Calculated properties

1. m-HfO₂, nearest-neighbor Hᵢ–Hᵢ pair, M_tot = 1 μ_B at q = +1, M_tot = 0 μ_B at q = 0, metastable state at q = +1: r2SCAN (remark: one charge is never the lowest (negative U); one vibration describes it poorly; such barriers missed their lab check, and real ones can be far lower) classical electron trapping barrier from configuration-coordinate potential energy curves, defect charge +1 before capture 0.04 eV
2. beta-Si₃N₄, nearest-neighbor P_Si–Hᵢ pair, μ_tot(q = -1) = 1 μB, μ_tot(q = -2) = 0 μB: DD-r²SCAN (remark: it has rearranged away from the named sites; one charge is never the lowest (negative U); such barriers missed their lab check, and real ones can be far lower) classical electron trapping barrier from configuration-coordinate potential energy curves, defect charge -1 before capture 0.27 eV, Marcus barrier for electron capture in charge state -1 0.15 eV, Eb (Marcus), hole capture, q = -2 2.30 eV
3. alpha-GaN, nearest-neighbor Sc_Ga–V_N pair, μ_tot(q = +1) = 0 μB, μ_tot(q = 0) = 1 μB: DD-r²SCAN (remark: from an extrapolated curve; such barriers missed their lab check, and real ones can be far lower) classical electron trapping barrier from configuration-coordinate potential energy curves, defect charge +1 before capture 0.01 eV
4. diamond cubic Si [No. 227], nearest-neighbor Se_Si–V_Si pair, μ_tot(q = 0) = 2 μB, μ_tot(q = -1) = 1 μB: r2SCAN (remark: the spin is unsure; one charge would lose its carrier to a band; such barriers missed their lab check, and real ones can be far lower) classical electron trapping barrier from configuration-coordinate potential energy curves, defect charge 0 before capture 0.06 eV
5. quartz (SiO₂) [No. 154], Cᵢ, μ_tot(q = 0) = 0 μB, μ_tot(q = -1) = 1 μB: HISS (remark: one vibration describes it poorly; such barriers missed their lab check, and real ones can be far lower) classical electron trapping barrier from configuration-coordinate potential energy curves, defect charge 0 before capture 0.23 eV, Marcus barrier for electron capture in charge state 0 0.03 eV, Eb (Marcus), hole capture, q = -1 2.30 eV
6. ZnGaInO₄ [No. 10], V_Zn, cation-ordered structure, total magnetic moment 1 μB for q = -1 and 0 μB for q = -2: r2SCAN (remark: one charge is never the lowest (negative U); such barriers missed their lab check, and real ones can be far lower) classical electron trapping barrier from configuration-coordinate potential energy curves, defect charge -1 before capture 0.41 eV
7. 4H-SiC [P63mc], vacancy of C next to a vacancy of C, on the quasi-cubic site of C and the quasi-cubic site of C, net spin 1 μB at charge +1 and 0 μB at charge 0: HISS (remark: from an extrapolated curve; such barriers missed their lab check, and real ones can be far lower) classical electron trapping barrier from configuration-coordinate potential energy curves, defect charge +1 before capture 0.64 eV, hole capture barrier Eb (classical, CCD, initial charge state q = 0) 2.30 eV
8. β-Ga2O3 [C2/m], interstitial N, net spin 1 μB at charge +2 and 2 μB at charge +1, in a metastable form at charge +2: HSE06 (remark: such barriers missed their lab check, and real ones can be far lower) classical electron trapping barrier from configuration-coordinate potential energy curves, defect charge +2 before capture 0.28 eV, Marcus barrier for electron capture in charge state +2 0.18 eV